Computed values

Calculations on P-3m1 Ta2C(01-11) covered by P-6m2 WN(10-10) with r²SCAN+rVV10 yield a work of separation per unit area of 3.43 J m-2, a minimum distance across the interface d_min of 2.05 angstrom and a contact potential difference Φ(WN) − Φ(Ta2C) of 0.629 eV.
With r²SCAN+rVV10, we obtain for P63/mmc La(0001) on Fm-3m CaF2(111), fit 2 (remark: this method failed a lab check: work of separation) a work of separation per unit area of 0.636 J m-2.
With r²SCAN+rVV10, we obtain for P63mc CdS(10-10) on Pm-3m BaSnO3(100) a work of separation per unit area of 0.891 J m-2, a minimum distance across the interface d_min of 2.23 angstrom and an interface dipole potential of 1.47 eV.
With r²SCAN+rVV10, we obtain for Fm-3m Ir(100) on Fm-3m NaCl(100) (remark: this method failed a lab check: work of separation) a work of separation per unit area of 0.702 J m-2.
Calculations on Fm-3m LiF(100) on P63/mmc LiNbO2(0001) with r²SCAN+rVV10 yield a work of separation per unit area of 0.706 J m-2, a minimum distance across the interface d_min of 1.81 angstrom and an interface dipole potential of 0.747 eV.
Calculations on P4/mbm KAlF4(001) covered by P41212 SiO2(001) with r²SCAN+rVV10 yield a work of separation per unit area of 1.42 J m-2, a minimum distance across the interface d_min of 1.71 angstrom and an interface dipole potential of 5.02 eV.
With r²SCAN+rVV10, we obtain for Cmcm La3TaO7(110) covered by Fm-3m CaF2(111) a work of separation per unit area of 0.907 J m-2, a minimum distance across the interface d_min of 2.22 angstrom and an interface dipole potential of 1.31 eV.
Calculations on Cmc21 MoP2(111) covered by P-6m2 NbN(10-11) with r²SCAN+rVV10 yield a work of separation per unit area of 3.69 J m-2, a minimum distance across the interface d_min of 2.32 angstrom and a contact potential difference Φ(NbN) − Φ(MoP2) of -1.27 eV.
With r²SCAN+rVV10, we obtain for R-3 Y6WO12(10-11) covered by P3121 AlPO4(0001) a work of separation per unit area of 2.49 J m-2, a minimum distance across the interface d_min of 1.73 angstrom and an interface dipole potential of 0.160 eV.
With r²SCAN+rVV10, we obtain for Pm-3n Nb3Au(100) covered by Fm-3m ScSe(100), fit 2 a work of separation per unit area of 2.04 J m-2, a minimum distance across the interface d_min of 2.62 angstrom and a contact potential difference Φ(ScSe) − Φ(Nb3Au) of -1.51 eV.
Calculations on F-43m CuCl(110) covered by I-42d ZnSiAs2(110) with r²SCAN+rVV10 yield a work of separation per unit area of 0.864 J m-2, a minimum distance across the interface d_min of 2.25 angstrom and an interface dipole potential of 0.112 eV.
With r²SCAN+rVV10, we obtain for I4/mcm CuAl2(110) covered by R-3m PdCoO2(0001), fit 2 a work of separation per unit area of 5.69 J m-2, a minimum distance across the interface d_min of 2.43 angstrom and a contact potential difference Φ(PdCoO2) − Φ(CuAl2) of 0.0525 eV.